{"compound": "monoclinic ordered Sn0.5Ge0.5Se", "space_group": "Cm, No. 8", "method": "PBE", "E_form [eV atom⁻¹]": -0.32}